DFT-PBEsol predicts that Nb5S4 (I4/m) has a bulk modulus of 148 GPa. DFT (r2SCAN) gives a neutral Sn vacancy in In5Sn2Bi4 (P2/m) (33-atom cell) (remark: doubtful) a density of states within about 0.4 eV of the Fermi level of 0.459 states/eV per atom. DFT (r2SCAN) predicts that a Fe dopant on an Ir site in BaIr2In9 (P6/mmm) (1 in 4) has a lattice constant a of 8.896 Å, a lattice constant c of 4.295 Å, a mean distance from the doped site to its 9 nearest neighbours of 2.734 Å and a change in volume per atom of -1.260 %. SCAN+rVV10 gives the (110) Sc2Au3Ag surface (P4mm) (12.4 Å film) (remark: doubtful: it includes the strain energy of another functional's geometry) a surface energy of 1.42 J/m².